We ran HSE06@PBE on α-quartz BeF2 ((0001) biaxial strain, ε = +1.5%) and found that its computed band gap is 10.59 eV. We ran DFT-PBE on AlSc5In2N8 (P3m1, no. 156) (with the lattice vectors of In2Ga5AlN8) and found that its electron effective mass is 0.41 m_e. We ran MACE-MPA-0+D3(BJ) (machine-learned potential) on Pb3HfTi2O9 (Cmmm) (at 6 GPa) and found that its volume is 12.6 Å³/atom. We ran DFT-PBE on BiNaSe2 (Fd-3m, no. 227) and found that its energy relative to the R-3m order is 1.753 meV/atom. When ordered Mg1.5Cd1.5Sb2 (P-42m, no. 111) is calculated with DFT-PBEsol, the density is 5.065 g/cm³, the mean distance to the nearest neighbour is 2.869 Å, the lattice constant a is 6.700 Å, the lattice constant c is 6.553 Å and the mean distance from the Sb site to its 6 nearest neighbours is 2.880 Å. When Sn4CuAu3 (P-3m1, no. 164) is calculated with PET-OMat-S (machine-learned potential), the bulk modulus is 71 GPa. We ran DFT-r2SCAN on ordered ReS0.5Se1.5 (P3m1, no. 156) (remark: doubtful: it includes the strain energy of another functional's geometry) and found that its formation energy is -0.14 eV/atom. We ran DFT-r2SCAN on AlB2-type VB2 (uniaxially strained by +1.6% along [1-100]) and found that its density of states within about 0.2 eV of the Fermi level is 0.384 states/eV per atom, its mean Fermi velocity is 5.064 10⁵ m/s, its energy relative to the unstrained cell is 3.798 meV/atom and its uniaxial stress, positive in tension is 10.05 GPa. When Pb4C3Ge (P-4m2, no. 115) (pressure: 6 GPa) is calculated with DFT (LDA), the volume is 18.6 Å³/atom. When NbHf2TiO8 (P2, no. 3) (uniaxially strained by -1.5% along [010]) is calculated with DFT-PBEsol, the volume is 13.0 Å³/atom. We ran PET-OMAD-S (machine-learned potential) on Bi3Ga2In (I-4m2, no. 119) ((001) biaxial strain, ε = +2%) and found that its volume is 34.2 Å³/atom. We ran PW91 on In2CO (P-6m2) and found that its computed band gap is 0.00 eV. When Ni3Cu3Sn2 (Amm2) is calculated with DFT (LDA), the density of states within about 0.2 eV of the Fermi level is 0.557 states/eV per atom. We ran PET-MAD-S 1.6 (machine-learned potential) on Ge2Sb2Se5 (Cm, no. 8) and found that its volume is 27.0 Å³/atom. When Na2La2Zr3O10 (I4/mmm) (on the lattice of Na2La2Ti3O10) is calculated with DFT-r2SCAN, the mean distance to the nearest neighbour is 2.020 Å and the mean distance from the Zr site to its first shell of neighbours is 1.969 Å. When Be3CoO4 (I-42m) is calculated with DFT-HSE06, the computed band gap is 4.20 eV. We ran DFT-r2SCAN on SnCo3Nb3GeSi2 (Pm, no. 6) (uniaxially strained by -1% along [100]) and found that its density of states within about 0.2 eV of the Fermi level is 0.731 states/eV per atom, its energy relative to the unstrained cell is 0.107 meV/atom and its uniaxial stress, positive in tension is -0.828 GPa. We ran DFT-PBEsol on In2Au4Rb (I4/mcm, no. 140) (uniaxially strained by -0.8% along [001]) and found that its density of states within about 0.4 eV of the Fermi level is 0.358 states/eV per atom, its energy relative to the unstrained cell is 0.678 meV/atom and its uniaxial stress, positive in tension is -1.169 GPa. When CaFBr (P4/nmm, no. 129) (with the lattice vectors of CaFCl) is calculated with DFT-PBEsol, the static dielectric constant is 8.5. When AlNaSi (P4/nmm, no. 129) is calculated with DFT-PBEsol, the density of states within about 0.2 eV of the Fermi level is 0.157 states/eV per atom. When CuAg2Co (P2/m, no. 10) ((010) biaxial strain, ε = -0.8%) is calculated with MACE-MPA-0 (machine-learned potential), the energy relative to the unstrained cell is 1.197 meV/atom and the mean in-plane stress, positive in tension is -1.612 GPa. We ran DFT-PBE on Ti2SnHfO8 (P2, no. 3) (remark: doubtful) and found that its hole mass (harmonic mean over directions) is 2.699 m_e. When RuCo3Si4 (R3) is calculated with DFT-r2SCAN, the magnetic moment is 0.15 μB/atom. When PdNi3 (Pm-3m, no. 221) (with the lattice vectors of PdPt3) is calculated with DFT-r2SCAN (remark: doubtful), the mean Fermi velocity is 2.045 10⁵ m/s.